Computed values

* hydroxylated monoclinic HfO2(-111), with 2.3 terminal OH and 2.3 bridging OH per nm², reaction O-H* + MoO2Cl2 → O-MoO2Cl* + HCl at a full inhibitor layer of (dimethylamino)trimethylsilane (bound by SiMe3(NMe2) + H* → SiC3H9* + C2H7N; 3.1 per nm²), less one molecule per cell,, 1.31 nm² cell, gas at 10 Pa: transition-state theory on ωB97M-V//r2SCAN+rVV10 (remark: not checked against measurements; a lower path may exist; from a constrained structure, not a true saddle; the reference layer relaxed to a lower form; the top may be a constrained point on the way into the layer; with estimated vibrations) log10 of the site-normalised net rate (s⁻¹) at 250 °C, parallel reactions not considered -5.0, log10 of the site-normalised net rate (s⁻¹) at 400 °C, parallel reactions not considered -1.1, log10 of the site-normalised net rate (s⁻¹) at 550 °C, parallel reactions not considered 0.2
* TiN(111) with a full monolayer of O at the next-layer N lattice sites and 1/3 ML H bonded to O, tetrakis(ethylmethylamido)hafnium adsorbed, 1.62 nm² periodic slab model: RPBE//r2SCAN+rVV10 (remark: not checked against measurements) molecular ΔE_ads (negative for binding) 0.82 eV
* α-cristobalite SiO2(101) with 4.9 Si-H per nm², reaction Si-H* + RuO4 → Si-(RuO4·H)*, 1.63 nm² cell, gas at 10 Pa: transition-state theory on rev-vdW-DF2//r2SCAN+rVV10 (remark: this method missed its lab check on sticking probabilities; a lower, reacted state exists) Arrhenius parameter Ea for the rate constant from the adsorbed state at 250 °C 0.34 eV, lg(k/s⁻¹) for the reaction starting from the adsorbed state, 250 °C 8.7, base-10 logarithm of the reverse rate coefficient in s⁻¹ at 250 °C -13.7, log10 of the reaction probability per surface collision at 250 °C -5.1